Calculated properties

AlN(0001), with NH2 on three in four of the top Al atoms and NH3 on the rest, reaction N-H* + Hf(MeCp)2Me2 → N-Hf(MeCp)Me2* + MeCpH (Hf(MeCp)2Me2 = dimethylbis(methylcyclopentadienyl)hafnium), 1.00 nm² cell / rev-vdW-DF2//r²SCAN+rVV10 (remark: not checked against measurements; the polar slab has an unscreened field) / reaction energy before product desorption, relative to the separated reactants -0.16 eV / reaction energy from the separated reactants to the separated products 0.28 eV / desorption energy E_des of the gas-phase product 0.45 eV
3-hexyne adsorbed on β-Si3N4(0001) with 6.0 NH2 and 6.0 NH per nm², molecular adsorption, coverage 0.67 nm⁻² / r²SCAN+rVV10 (remark: not checked against measurements) / adsorption energy E_ads (negative = exothermic) -0.53 eV
α-cristobalite SiO2(101) with 4.9 single silanols per nm², band of the antisymmetric Ru-C stretch of CH bonded to two C and Ru (mixed with the skeletal bend at CH bonded to two C and Ru; one mode per cell) at the reacting site after the step O-H* + Ru(EtCp)(dmpd) → O-Ru(EtCp)* + Hdmpd (dmpd = 2,4-dimethylpentadienyl), 1.6 nm² cell / rev-vdW-DF2 (remark: the product may have lower forms) / avg. bond length (stretching bonds) 2.104 angstrom
neutral In–N bond hydrolysis in In(OH)F(H2O)–NHIn(OH)2(H2O) (InN cluster model) in water, neat H₂O, hydrolytic route, 3 added explicit H₂O / PBE0-D3(BJ)/SMD//B3LYP-D4 (remark: this method missed its lab check; the change with temperature is unreliable; the metal has fewer neighbors than in many solids, so may react far more easily than its film; the metal may hold too few waters; ωB97M-V's barriers on metals are below measured ones; forms with a further bridge, which can be much lower, were left out) / log₁₀(k_TST/s⁻¹) per bond (pure H₂O, 80 °C) 3.4 / log₁₀(k_TST/s⁻¹) per bond (pure H₂O, 160 °C) 5.2
cubic Y2O3 [Ia-3], vacancy of O, charge -1, spin 1/2, about C1 symmetry, nucleus: Y with 5 O at 2.25 to 2.37 Å, with the most spin / r²SCAN on HSE06 geometries (remark: hardly checked against measurements for such a metal; the orbital term is left out, and may be large; the isotropic part lacks core polarization) / isotropic hyperfine constant a of yttrium-89 -33.8 MHz / A_dip(⁸⁹Y) (A∥ = A_iso + 2A_dip) -3.64 MHz
ZrO2:Ba,Ta (3.12 and 6.25 cat%, respectively) in the monoclinic P21/c phase, fully relaxed, single Zr29Ta2BaO64 SQS / HSE06 (remark: not checked against measurements) / one third of the trace of the optical dielectric tensor 4.55
Mo(110) (clean surface), reaction [O]* + Ru(tmm)(CO)3 → [O]Ru(tmm)(CO)2* + CO (Ru(tmm)(CO)3 = tricarbonyl(trimethylenemethane)ruthenium) at a full inhibitor layer of acetic acid (bound by AcOH → C2H3O* + O* + ½ H2; 3.9 per nm²), less one molecule per cell,, 10 Pa gas pressure, 1.54 nm² cell / transition-state theory on r²SCAN+rVV10 (remark: not checked against measurements; from a constrained structure, not a true saddle; the top may be a constrained point on the way into the layer; with estimated vibrations) / Arrhenius activation energy referenced to the adsorbed state at 250 °C 0.59 eV / base-10 logarithm of the Arrhenius A factor for reaction from the adsorbed precursor state in s⁻¹ at 250 °C 13.1 / log10[k(250 °C)/s⁻¹] for the adsorbed precursor state reacting 7.4 / log10(k_−1/s⁻¹) for the reverse step at 250 °C 2.1 / log10(r_fwd / s⁻¹) per site at 250 °C, reverse reaction neglected 0.0
short-circuited RhAl(110)/wurtzite GaN(0001)/RhAl(110) capacitor, film thickness 8 cation planes, CsCl-structured RhAl strained in-plane to match the film, atomically sharp interfaces, single-domain state / PBEsol with a finer k-mesh on r²SCAN+rVV10 geometries (remark: the same calculation in r2SCAN+rVV10 missed its lab check; the electrode is strained by up to 7.4%; includes any change in the interface's bonding) / Φn(P away from electrode) − Φn(P toward electrode) -0.69 eV